Within r2SCAN, the (011) surface of Dy$_2$CuGe$_6$ (#38) (outermost layer Ge, subsurface Dy, Ge and Ge) is found to have a workfunction of 4.0 eV.